DFT results

Compound	Space group	Functional	Remark	Result
Ba5Mg4Si4	I4/m, No. 87	DFT-r2SCAN	elastically unstable	second-order elastic constant C16 15.8 GPa
Ga2Rb4S5	P-1, No. 2	r²SCAN + SOC	-	valence-band spin-splitting energy 0.00 meV; valence-band linear Rashba/Dresselhaus spin-splitting coefficient 0.00 eV Å; spin splitting of the conduction band 0.00 meV; spin-splitting coefficient α for conduction electrons 0.00 eV Å